Computed values

At the HSEsol level, Rb2Cu3GaTe4 in C222 shows a calculated E_g (direct) of 1.14 eV, a calculated density of 5.73 g/cm3 and a formation energy with respect to competing phases of 12 meV per atom.

At the r²SCAN level, BaCuGe2O6 in Ama2 shows a calculated E_g (direct) of 1.95 eV.

According to HSE06, tetragonal Mn₄RbAsS₃ in I4mm has a calculated E_g (direct) of 0.92 eV.

According to HSEsol, tetragonal BeLiAs in P4/nmm has a calculated E_g (direct) of 1.90 eV, a calculated density of 3.57 g/cm3 and a formation energy with respect to competing phases of -130 meV per atom. Experimentally, it has a density of 3.41 g/cm³ (ZrSiS type, single crystal).

At the r2SCAN+U level, La2Ni2O5 in Cmmm shows a calculated E_g (direct) of 1.95 eV.

At the r²SCAN level, monoclinic MoTiLaCaO₆ in Pc shows a calculated E_g (direct) of 1.07 eV.

According to r²SCAN, trigonal MnCdSe₂ in P3m1 has a calculated E_g (direct) of 1.53 eV.

At the r2SCAN+U+rVV10 level, orthorhombic CoIBr in I2₁2₁2₁ shows a calculated E_g (direct) of 2.57 eV.

According to HSE06, K4ThO4 in C2/m has a calculated E_g (direct) of 2.74 eV.

According to HSE06, hexagonal NdCsS₂ in P6₃/mmc (remark: 4f levels left out) has a calculated E_g (direct) of 3.41 eV.

According to HSE06, NaLi2GaP2 in P-4m2 has a calculated E_g (direct) of 1.61 eV.

At the HSE06 level, PdTiF6 in R-3 shows a calculated E_g (direct) of 4.28 eV and a calculated density of 3.64 g/cm3.

According to HSE06, monoclinic TlNa₄I₃Br₂ in C2/m has a calculated E_g (direct) of 3.69 eV.

At the r2SCAN+rVV10 level, rhombohedral AuLiF₆ in R3̄ shows a calculated E_g (direct) of 2.66 eV.

At the HSE06 level, alpha-cristobalite BeF₂ in P4₁2₁2 shows a calculated E_g (direct) of 10.68 eV.

At the r2SCAN+U level, NiFeF6 in P21/c shows a calculated E_g (direct) of 1.20 eV.

At the PBE0 level, rocksalt AgF in Fm3̄m shows a calculated E_g (direct) of 3.82 eV and a calculated density of 6.77 g/cm3. In experiments on it, the smallest direct gap is 4.63 eV (single crystal, direct transition at zone centre) and the density is 7.076 g/cm³ (293 K).

At the r²SCAN level, SnS in P63mc shows a calculated E_g (direct) of 2.34 eV. As measured, SnS (orthorhombic, Pnma) has a smallest direct gap of 1.3 eV (approximate).

According to HSE06, tetragonal Cd₂SiS₄ in I4̄2m has a calculated E_g (direct) of 3.67 eV.

According to r2SCANh, Tl3AsO4 in I-42m has a calculated E_g (direct) of 2.33 eV, a calculated density of 7.85 g/cm3 and a formation energy with respect to competing phases of 110 meV per atom.

At the r2SCAN+rVV10 level, triclinic Sn₉Si₁₆O₃₀S₂₀ in P1̄ shows a calculated E_g (direct) of 1.86 eV.

At the HSE06 level, PbFCl-type YSF shows a calculated E_g (direct) of 2.28 eV.

At the GGA-PBE level, rhombohedral FeBiCsI₇ in R3m shows a calculated E_g (direct) of 0.84 eV.

At the r2SCAN+rVV10 level, cubic CdLu₂Te₄ in Fd3̄m shows a calculated E_g (direct) of 0.34 eV.